* Hf3N in R-3c, Zr substituting for Hf, 1 in 24: optB88-vdW density of states within about 0.4 eV of the Fermi level 0.672 states/eV per atom